Simulation summary

Calculations on H₂O₁₂Si₄Zn₃ (P1̄) with r²SCAN+rVV10 yield a formation energy of -2.39 eV/atom.

With DFT-r2SCAN, we obtain for a random substitutional alloy of Ni₀.₄₉₂Pd₀.₅₀₈ (Fm3̄m) a formation energy of 0.03 eV/atom.

Calculations on 6H-perovskite Ba₃Ir₂NiO₉ with DFT-r2SCAN yield a formation energy of -1.88 eV/atom.

With DFT-r2SCAN, we obtain for a random alloy of Y1.5Sc0.5O3 (Ia-3) a formation energy of -3.84 eV/atom.

Calculations on a random substitutional alloy of Al₃.₄₆₇Y₀.₅₃₃C₃ (R3̄m) with DFT-r2SCAN (remark: The cell didn't keep the structure that is given, since its atoms moved up to 1.5 Å from their sites, so its values are those of a distorted form) yield a formation energy of -0.15 eV/atom.

With DFT-r2SCAN, we obtain for a random substitutional alloy of Ba₃V₁.₅As₀.₅O₈ (R3̄m) a formation energy of -2.99 eV/atom.

Calculations on Sn2Te3 (R-3m) with r²SCAN+rVV10 yield a formation energy of -0.23 eV/atom.

Calculations on a random alloy of GdTi0.25Cr0.75O3 (Pnma) with r²SCAN+U yield a formation energy of -3.26 eV/atom.

With r²SCAN+rVV10, we obtain for Br₈Cs₂Th (C2/m) a formation energy of -1.62 eV/atom.

Calculations on AgF₁₁PdZr₂ (C2/m) with DFT-r2SCAN yield a formation energy of -3.13 eV/atom.

With r²SCAN+rVV10, we obtain for CdMgTe₂ (Pmc2₁) a formation energy of -0.77 eV/atom.

With DFT-r2SCAN, we obtain for a random substitutional alloy of NbTaFeP (Nb content 75%) (Pnma) a formation energy of -0.77 eV/atom.